Q: What does PBEsol+DMFT give for PtNi6Sn (P-6m2)?
A: The largest lasting moment of a d shell in the paramagnet is 0.238 μB and the largest instantaneous moment of a d shell is 1.021 μB.

Task: estimate the PBEsol result for KLiCd3O4 (Cm) (remark: doubtful).
Answer: static permittivity 12.6

Task: estimate the PBEsol result for the (100) facet of ZrNb2C2 (Immm) (8.1 Å film).
Answer: density of states within about 0.2 eV of the Fermi level 0.605 states/eV per atom

Q: What does BEEF-vdW give for the (010) surface of BeZnS2 (Cm) (7.2 Å film)?
A: The ionization energy is 6.61 eV.